Computed values

r²SCAN ΔSCF on r²SCAN+rVV10 geometries predicts that an O atom (in C5H7O2; bonded to C, and to Zn of the surface; one of 2 alike) of reacted acetylacetone (enol) (split into C5H7O2 (on Zn) and H (on O)) on ZnO(10-10) (wurtzite, clean surface) (at a coverage of 0.75/nm²) (remark: other products may be lower) has an O 1s BE (vs. E_vac of the adsorbate-free surface, one-point calibration to experiment) of 536.89 eV, an O 1s BE shift from the substrate signal of 1.42 eV, an O 1s initial-state shift vs. the substrate line of 0.70 eV and a screening component of the substrate-referenced oxygen 1s binding-energy shift of 0.72 eV.

HSE06 ΔSCF on r²SCAN+rVV10 geometries gives a surface O atom (bonded to Si, and to Si of the adsorbate; 0.3 Å below the adsorbate-free surface's top heavy atom) beside the adsorbed product of the step O-SiHMe(OEt)* + O3 → O-SiH(OEt)(OOOMe)* (earlier: SiHMe(OEt)2 binds at O-H and loses OEt as EtOH) on α-cristobalite SiO2(101) surface with 4.9 single silanol groups per nm² (at a coverage of 0.61/nm²) (remark: its lab check passed, but had no case like this; the product may have lower forms) an O 1s BE (vs. E_vac of the adsorbate-free surface, one-point calibration to experiment) of 537.98 eV and an O 1s BE shift from the substrate signal of 0.03 eV.